compound  space group  case  method  result  experiment
strontium aluminum oxide SrAl₂O₄  C2  -  PBEsol  average electronic part of the relative permittivity 2.960; orientationally averaged refractive index in the long-wavelength limit 1.720  SrAl2O4 (P21): refractive index = 1.663 (at 589 nm, greatest principal value)
strontium hafnium fluoride SrHfF₆  Fm-3m  R-3 symmetry prior to optimization  LDA  average electronic part of the relative permittivity 1.887; orientationally averaged refractive index in the long-wavelength limit 1.374; birefringence (n_e − n_o) 0.000  -
CuAg₂C₃N₃S₃  Cm  -  PBEsol  average electronic part of the relative permittivity 4.171; orientationally averaged refractive index in the long-wavelength limit 2.042  -
potassium silver fluoride KAgF₂  P6₃/mmc  biaxially strained by +1.5% in the (11-20) plane  PBEsol  average electronic part of the relative permittivity 2.785; orientationally averaged refractive index in the long-wavelength limit 1.669  -